Calculated properties

* Ag$_{2}$Al$_{2}$Te$_{3}$S [No. 5]: r2SCAN+rVV10 ΔE(VB1–VB2) 0.18 eV
* SbS$_{2}$ [No. 4]: r2SCAN+rVV10 ΔE(VB1–VB2) 0.08 eV
* Rb$_{3}$AcTa$_{2}$O$_{8}$ [No. 164]: r²SCAN ΔE(VB1–VB2) 0.00 eV
* SrAgSeBr [No. 166]: r2SCAN+rVV10 ΔE(VB1–VB2) 0.00 eV